{"formula": "L12 PtNi3", "sg": "Pm-3m", "case": "Cu substituting for Ni, 1 in 24", "xc": "r2SCAN+rVV10", "remark": "doubtful: it includes the strain energy of another functional's geometry", "substitutional energy [eV]": 0.08}
{"formula": "Ca₂Pt₇GaSi₃", "sg": "I4̄m2, #119", "case": "As_Si (5-fold site), 1 in every 6 substituted", "xc": "r2SCAN", "substitutional energy [eV]": 0.88}
{"formula": "chi-WCo₃", "case": "vanadium at the cobalt position, 1 in every 18 substituted", "xc": "HSE06", "remark": "doubtful: it includes the strain energy of another functional's geometry", "substitutional energy [eV]": -0.49}
{"formula": "TaNbNi₂Al₄", "sg": "Cm, #8", "case": "Sn_Ta, 1 in every 4 substituted", "xc": "PBEsol", "substitutional energy [eV]": 0.75}